First-principles data

rev-vdW-DF2 run on ScBr2I (space group C2/m) finished: K0 = 16 GPa
PET-OMat-S (machine-learned potential) run on tetragonal iron nickel antimonide FeNi₆Sb (space group No. 123) finished: K0 = 177 GPa
GGA-PBEsol run on tetragonal indium aluminum arsenide In₂AlAs₃ (space group No. 139) finished: K0 = 76 GPa
GGA-PBEsol run on hexagonal TiTaAl intermetallic (space group No. 194) finished: K0 = 157 GPa
EAM (force field) run on hexagonal PtCoAl intermetallic (space group No. 194) finished: K0 = 148 GPa
GGA-PBEsol run on monoclinic magnesium silver manganese oxide MgAg₂MnO₄ (space group No. 10) finished: K0 = 145 GPa
HSE06 hybrid DFT run on tetragonal Ta₅W₄Mo intermetallic (space group No. 123) finished: K0 = 259 GPa
PET-OMat-S (machine-learned potential) run on monoclinic palladium iron telluride PdFe₂Te₄ (space group No. 12) finished: K0 = 52 GPa
MEAM (force field) run on rhombohedral Mn₂Fe₃Ni₃ intermetallic (space group No. 166) finished: K0 = 169 GPa
MACE-MPA-0 (machine-learned potential) run on orthorhombic VPdCoNi intermetallic (space group No. 47) finished: K0 = 205 GPa
DFT-LDA run on wurtzite SiGe (space group No. 186) finished: K0 = 86 GPa
SevenNet-l3i5 (machine-learned potential) run on hexagonal Sc₃RuRh₂Ga₃ intermetallic (space group No. 189) finished: K0 = 134 GPa
PET-OMAD-S (machine-learned potential) run on In5AlAs4Sb2 (space group P3m1) finished: K0 = 50 GPa
HSEsol run on orthorhombic NbCoNiCu intermetallic (space group No. 47) finished: K0 = 230 GPa
GGA-PBEsol run on monoclinic IrBi₂ intermetallic (space group No. 12) finished: K0 = 52 GPa
SevenNet-l3i5 (machine-learned potential) run on orthorhombic TaTi₂ intermetallic (space group No. 65) (remark: doubtful: it relaxed to a cell whose proportions differ from the given one's by over 8%) finished: K0 = 128 GPa
MACE-MPA-0 (machine-learned potential) run on Sc3Ir2Hg3 (space group P-62m) finished: K0 = 91 GPa
PET-OMAD-S (machine-learned potential) run on orthorhombic TaNbW₆ intermetallic (space group No. 65) finished: K0 = 262 GPa
PET-OMat-S (machine-learned potential) run on cubic potassium iridium bromide K₂IrBr₆ (space group No. 225) finished: K0 = 12 GPa
r2SCAN meta-GGA run on scheelite-type MoCaO₄ finished: K0 = 85 GPa [measured: bulk modulus 81.5 GPa (single crystal, 298 K, Reuss value from single-crystal elastic constants)]
GGA-PBEsol run on rhombohedral sodium scandium lead oxide NaScPb₂O₆ (space group No. 146) finished: K0 = 111 GPa
PET-OMat-S (machine-learned potential) run on orthorhombic palladium cobalt boride PdCo₂B (space group No. 63) finished: K0 = 203 GPa
Stillinger-Weber (force field) run on rhombohedral cadmium zinc telluride CdZn₆Te₇ (space group No. 160) finished: K0 = 50 GPa
MACE-MPA-0 (machine-learned potential) run on orthorhombic TiW₂Ga₃ intermetallic (space group No. 65) finished: K0 = 179 GPa